Computed values

## Ru3Co [P-6m2], neutral C interstitial, 36-atom cell, Co-rich
DFT-HSE06 results
remark: doubtful: it includes the strain energy of another functional's geometry
defect formation enthalpy ΔH_f: -0.7 eV

## As4CuGe3 [#31], P_{As} (site 1 of 3), 1 of 16 replaced
DFT-r2SCAN results
average of the 4 shortest interatomic distances from the doping site: 2.341 angstrom
ΔV_atom/V_atom: -0.997 %